Calculated properties

Calculations on HCO adsorbed on the Ir(111) surface with 1.2 preadsorbed EtCp ligands per nm² (1.61 nm² surface supercell) with rev-vdW-DF2 yield a minimum adsorbate–surface C–Ir distance of 2.12 Å, a minimum adsorbate–surface O–Ir distance of 2.10 Å, a d_C–H of the adsorbed species of 1.11 Å and a d_C–O of the adsorbed species of 1.32 Å.